formula; symmetry; system; functional; remark; result
amorphous SiO2 with 4.1 OH/nm²; -; reaction O-H* + AlCl3 → O-AlCl2* + HCl (first ligand exchange), cell cross-section 1.45 nm² parallel to the surface; r2SCAN+rVV10; one patch of a glass that a learned potential made; "H-Cl distance at the transition state (a bond that the reaction forms) 1.50 Å; Al-O distance at the transition state (a bond that the reaction forms) 1.80 Å; O-H distance at the transition state (a bond that the reaction breaks) 1.27 Å; Al-Cl distance at the transition state (a bond that the reaction breaks) 2.40 Å; lower bound on the transition state's imaginary frequency 305 cm-1"
amorphous HfO2 with 6.7 OH/nm²; -; reaction O-H* + Ru(dmpd)2 → O-Ru(dmpd)* + Hdmpd (Ru(dmpd)2 = bis(2,4-dimethylpentadienyl)ruthenium), cell footprint 1.19 nm²; ωB97M-V//r2SCAN+rVV10; "r2SCAN+rVV10 missed its lab check on barriers; an approximate top, which may be no true saddle; one patch of a glass that a learned potential made; the saddle may be that of another motion"; "activation barrier (from the adsorbed state) 1.64 eV; transition-state energy (relative to the separated reactants) 0.00 eV"
copper (Cu); Fm-3m, cubic; Al_Cu at the ISF on the (111) plane; DFT (r2SCAN); this method missed its lab check; change in the fault energy per 1% of sites (estimated for a dilute random solution) -4.7 mJ/m²
fully strained (unrelaxed in-plane) epitaxial Co layer on Au(110); -; -; r2SCAN+rVV10; "this method missed its lab check on wetting; two layers have merged into one denser, buckled layer; the reference is hcp Co, though this method puts fcc lower"; "energy per atom to add monolayer 3 from the unstrained bulk metal -0.12 eV; energy to add 2 monolayers together from the unstrained bulk metal, per cell with one atom in each 1.64 eV"
Ag/AlN(10-10) (single adatom, bare surface); -; not reacted with the substrate; rev-vdW-DF2; the same calculation in r2SCAN+rVV10 missed its lab check; binding energy against the free atom (positive if bound) 1.44 eV
gaseous CHClBr; -; name: bromochloromethyl radical; binary-encounter-Bethe (BEB) theory on Hartree-Fock orbitals with an ωB97M-V threshold; not checked against measurements; "peak total electron-impact ionization cross section 9.16 Å²; electron energy at the peak of the ionization cross section 68 eV"
the reaction cyclo[CCHCH(O)CH2CH2CH]* → cyclo[CCCH2CH2CH(O)CH]* + H* on Ru(0001); -; -; rev-vdW-DF2; -; "C-H distance in the transition state (breaking bond) 1.59 Å; magnitude of the transition state's imaginary frequency (rigid slab) 815 cm-1; net Bader charge on the adsorbate in the transition state -1.06 e; zero-point correction to the forward barrier -0.15 eV"
β-Si3N4(0001) surface with 6.0 NH2 and 6.0 NH groups per nm²; -; etch step (*N)2(*NH)SiF + COF2(g) → (*N)2SiF2 + *NH(COF) (COF2 breaking the Si-N back bond (to *NH)), simulation cell with a 1.50 nm² cross-section parallel to the surface; r2SCAN+rVV10; this method missed its lab check on barriers; "activation barrier (from the adsorbed state) 2.44 eV; transition-state energy (relative to the separated reactants) 2.07 eV; reverse barrier 0.53 eV; overall barrier (largest rise from any state to a later one) 2.44 eV"
gaseous AlCl2(NHtBu); -; name: (tert-butylamido)dichloroaluminium; ωB97M-V without VV10//ωB97X-D3(BJ); not checked against measurements; mean static electronic polarizability 16.2 Å³
a-WO3 with 4.1 OH/nm² (W native oxide model); -; "reaction [C4H9O3P]H* + MoCl5 → [C4H9O3P]MoCl4* + HCl at a full inhibitor layer of butylphosphonic acid (bound by BuPO3H2 + OH* → PC4H10O3* + H2O; 1.4 per nm²), 1.46 nm² slab cell, gas phase at 10 Pa"; transition-state theory on rev-vdW-DF2//r2SCAN+rVV10; "not checked against measurements; no saddle was found; one patch of a glass that a learned potential made; the products lie above the transition state; with estimated vibrations"; log10 of the reaction probability per collision (400 °C) -5.2
4H-SiC (space group P6₃mc) with 1.56% of the C atoms replaced by Sb (7.6×10²⁰ cm⁻³); -; r2SCAN cell dimensions of the dopant-free crystal, periodic neutral dopants, h site 4-fold coordinated by Si, local point group 3m, spin-orbit effects excluded; DFT (r2SCAN); "not checked against measurements; another form is close in energy, and other methods may prefer it"; "band velocity relative to the undoped band's (corrected for the array's band folding, at the Fermi surface) 0.98; spectral weight kept by the unfolded band (at the Fermi surface) 95 %; share of the band on Sb (at the Fermi surface) 3.2 %; share of the band on the replaced atom before doping (at the Fermi surface) 0.3 %"
zinc-blende SiGe; F-43m; interstitial Si, an ordered alloy, charge +1, spin 1/2, about C1 symmetry, nucleus: Ge with 5 Si at 2.39 to 2.76 Å and 2 Ge at 2.49 to 2.77 Å, part of the defect, 2.39 Å from the atom with the most spin; PBEsol on HSE06 geometries; "this charge is never the stable one; sensitive to the k-mesh; rough, as it's sensitive to the k-mesh; the isotropic part lacks core polarization"; "isotropic ⁷³Ge hyperfine coupling a 0.20 MHz; axial ⁷³Ge hyperfine coupling b (A∥ = a + 2b) -2.44 MHz"
aqueous ligand exchange [Ni(H2O)6]²⁺ + F⁻ → [NiF(H2O)5]⁺ + H2O; -; -; r2SCAN-D4/SMD//B3LYP-D4 with no outer waters; "the same calculation in ωB97M-V/SMD missed its lab check; the method's mean absolute error on like measurements is 8.8 log units"; log10 of the binding constant at 25 °C 14.1
rutile TiO2 with 1 Zr for Ti in 8 formula units; -; (101) film clamped to the lattice of IrO2, space group P-1; DD-PBE0 on r2SCAN+rVV10 geometries; "not checked against measurements; for one orientation of the dopants"; calculated band gap 3.2 eV
the gas-phase dissociation IO → O + I; -; -; ωB97M-V//ωB97X-D3(BJ); not checked against measurements; bond dissociation energy at 0 K 2.16 eV
decomposition of adsorbed Al(CH2CHCH2)I to adsorbed AlI and adsorbed CH2CHCH2 on Al/Ni-terminated NiAl(110); -; -; harmonic transition-state theory on RPBE//rev-vdW-DF2; the saddle has no imaginary mode on a rigid slab; "log10 of the forward rate constant in s⁻¹ (200 °C) 5.6; log10 of the forward rate constant in s⁻¹ (300 °C) 6.6; log10 of the forward rate constant in s⁻¹ (400 °C) 7.4; log10 of the backward rate constant in s⁻¹ (300 °C, per site at unit coverages) 9.5"
vacancy on an outer site of N in free-standing monolayer MoSi2N4; -; -; r2SCAN+rVV10; not checked against measurements; formation energy when neutral (from N2 gas) 5.69 eV
surface reaction CH3N(C)CH2CH(CH3)O* + O* ⟶ CH3N(C)CH2CH(CH2)O* + OH* on the Ni(111) slab; -; -; RPBE//rev-vdW-DF2; not checked against measurements; reaction energy (each species adsorbed separately) 1.00 eV
PtAl; P213; free-standing 1.72 nm thick (110) film, 30 atomic layers, both faces Al-terminated and cut 0.65 Å above the next Al/Pt layer; RPBE on rescaled r2SCAN geometries; not checked against measurements; "excess energy over the bulk crystal (0 K) 0.171 eV/atom; excess energy per nominal surface area (0 K) 1.59 J/m²"
wurtzite-type ZnO with lithium substituted on 8.33% and boron on 8.33% of the cation sites; -; no applied stress, one SQS realization with cell contents Zn40Li4B4O48; hybrid DFT (HSE06); the same calculation in r2SCAN+rVV10 missed its lab check; "optical permittivity perpendicular to c 3.50; optical permittivity along c 3.58"
InGaZnO4 in the amorphous state; -; "O atom (bonded to 2 In and 2 Ga; 2.66 Å from the defect) at interstitial H (charge -1; as H on metal; nearest metals Ga at 1.8 Å, In at 2.0 Å, Ga at 2.9 Å, In at 2.9 Å and In at 3.0 Å)"; HSE06 on r2SCAN geometries; "such values missed their lab check; a learned potential made the glass; usually not the lowest form at this charge"; quadrupole coupling C_Q of ¹⁷O 3.38 MHz
wurtzite Al0.67Sc0.33N with Mg on 6.25% of the cation sites and compensating vacancies on 2.08% of the N sites; -; stress-free, one quasi-random Al29Sc16Mg3N47 cell; r2SCAN+rVV10; -; "volume per cation site 23.34 Å³; c/a ratio 1.514; mean internal parameter u 0.4007"
non-crystalline In–Ga–Zn oxide with [In]:[Ga]:[Zn] = 1:2:1; -; "In atom (bonded to 5 O and 1 H; to 5 O without the defect; 2.44 Å from the defect) at interstitial H (charge -1; as H on metal; nearest metals Ga at 1.7 Å, In at 2.1 Å, In at 2.4 Å, Zn at 2.8 Å and In at 3.0 Å)"; LAK on r2SCAN geometries; "such values missed their lab check, which had only other elements; a learned potential made the glass; usually not the lowest form at this charge; includes a lasting rearrangement of the glass"; quadrupole coupling C_Q of ¹¹⁵In 230 MHz
two-atom system of uncharged V and Sb in free space; -; lowest state found, referenced to the free atoms; scalar-relativistic MP2; not checked against measurements; "interaction energy (1.2 Å apart) 72.17 eV; interaction energy (1.3 Å apart) 47.16 eV; interaction energy (1.4 Å apart) 31.02 eV; interaction energy (1.5 Å apart) 19.93 eV; interaction energy (1.6 Å apart) 12.64 eV; interaction energy (1.8 Å apart) 4.572 eV"
TaRuTe4; Pmn21; r2SCAN structure, axes a < b < c; LAK + Boltzmann transport with a constant mean free path; "not checked against measurements; without dispersion, so weakly bound layers or chains may lie too far apart"; "transverse orbital magnetoresistance Δρ/ρ (averaged over three axes, with field times mean free path at 100 T nm) 2.8 %; transverse orbital magnetoresistance Δρ/ρ (averaged over three axes, with field times mean free path at 1000 T nm) 96 %; longitudinal orbital magnetoresistance Δρ/ρ (averaged over three axes, with field times mean free path at 100 T nm) 1.4 %; longitudinal orbital magnetoresistance Δρ/ρ (averaged over three axes, with field times mean free path at 1000 T nm) 24 %"
layer of adsorbed cyclopentadienyl (Cp) on the Si-terminated (10-12) surface of TaSi2; -; 2.04 nm² of surface per periodic cell; optB88-vdW//rev-vdW-DF2; not checked against measurements; "mean formation energy per adsorbate (0.5 per nm², against CH4(g) and H2(g)) 5.19 eV; mean formation energy per adsorbate (1.0 per nm², against CH4(g) and H2(g)) 5.21 eV; mean formation energy per adsorbate (1.5 per nm², against CH4(g) and H2(g)) 5.31 eV; mean formation energy per adsorbate (2.0 per nm², against CH4(g) and H2(g)) 5.36 eV; mean formation energy per adsorbate (2.9 per nm², against CH4(g) and H2(g)) 5.43 eV; mean formation energy per adsorbate (3.4 per nm², against CH4(g) and H2(g)) 5.46 eV"
gas-phase dissociative ionization e⁻ + SnCl2(NMe3) → SnCl2⁺ + NMe3 + 2 e⁻; -; -; B2GP-PLYP-D3(BJ)//ωB97X-D3(BJ); not checked against measurements; thermochemical threshold energy at 0 K 11.21 eV
surface reaction CCHO* + O* ⟶ CCO* + OH* on the Mo(111) slab; -; -; optB88-vdW//rev-vdW-DF2; the same calculation in rev-vdW-DF2 missed its lab check; activation barrier from the separately adsorbed reactants 1.40 eV
gas-phase dissociative electron attachment e⁻ + MoO(acac)2 → MoO(acac) + acac⁻; -; acac: acetylacetonato; ωB97M-V//ωB97X-D3(BJ); "not checked against measurements; a ground state's spin is unsure"; thermochemical threshold energy at 0 K 1.73 eV
clean TiN(100) surface; -; "reaction [C6H6N]* + WCl5 → Cl* + [C6H6N]WCl4 at a full inhibitor layer of aniline (bound by aniline → C6H6N* + ½ H2; 4.5 per nm²), cell footprint 1.78 nm²"; optB88-vdW//r2SCAN+rVV10; "not checked against measurements; the separated products may be too high"; reaction energy (from the separated reactants to the separated products) -0.33 eV
Cl-covered Si(001)-(2×1) whose reaction site has one P atom directly underneath; -; reaction SiCl2(g) + Cl* → SiCl3* (insertion in a surface bond) at a surface Si atom, cell cross-section 2.36 nm² parallel to the surface; transition-state theory on r2SCAN+rVV10; not checked against measurements; "log10 of the rate of crossing the barrier in s⁻¹ (from the gas at 1 Torr, per free site, 400 °C) 1.4; log10 of the rate of crossing the barrier in s⁻¹ (from the gas at 1 Torr, per free site, 600 °C) 1.4; log10 of the rate of crossing the barrier in s⁻¹ (from the gas at 1 Torr, per free site, 800 °C) 1.4; log10 of the rate of crossing the barrier in s⁻¹ (from the gas at 1 Torr, per free site, 1000 °C) 1.5; log10 of the rate constant of crossing the barrier in s⁻¹ (from the start of the path, 400 °C) 10.3; log10 of the rate constant of crossing the barrier in s⁻¹ (from the start of the path, 600 °C) 10.6"
non-crystalline In–Ga–Zn oxide with [In]:[Ga]:[Zn] = 2:1:2; -; "Ga atom (bonded to 5 O; 2.60 Å from the defect) at interstitial H (charge -1; as a hydroxyl; nearest metals Ga at 2.5 Å, Ga at 2.6 Å, Zn at 2.7 Å, Zn at 2.7 Å and Zn at 3.0 Å)"; HSE06 on r2SCAN geometries; "such values missed their lab check; a learned potential made the glass; it may ionize in a larger cell; metals trap two of the electrons, and in HSE06 such forms are almost never as stable as charge +1; includes a lasting rearrangement of the glass"; quadrupole coupling C_Q of ⁷¹Ga -23.0 MHz